{"formula": "bare Cu(111) slab", "case": "Cl atom (in Al2Cl5; bonded to 2 Al) of reacted Al2Cl6 (split into Al2Cl5 (on Cu) and Cl (on Cu)), surface concentration Γ = 1.14 nm⁻²", "xc": "r2SCAN+rVV10", "remark": "other products may be lower", "distance from Cl to its nearest bonded Al neighbour [Å]": 2.28, "maximum Cl–Al bond length [Å]": 2.29, "height above the topmost non-hydrogen atom of the adsorbate-free surface [Å]": 3.7}